Q: What does DFT-r2SCAN give for heavily titanium-doped 4H-SiC (P6_3mc) with 1.56% silicon-site substitution (7.6×10²⁰ cm⁻³) (periodic array of neutral dopants, site beside 4 C (quasi-cubic), at the undoped r2SCAN lattice, a competing form, moved to the site beside 4 C (hexagonal), site symmetry 3m) (remark: not checked against measurements)?
A: The energy relative to the preferred form with site symmetry 3m is 0.11 eV, the mean nearest-neighbor distance of Ti is 2.000 Å, the shortest nearest-neighbor distance of Ti is 1.998 Å, the longest nearest-neighbor distance of Ti is 2.000 Å and the displacement of Ti from the lattice site is 0.00 Å.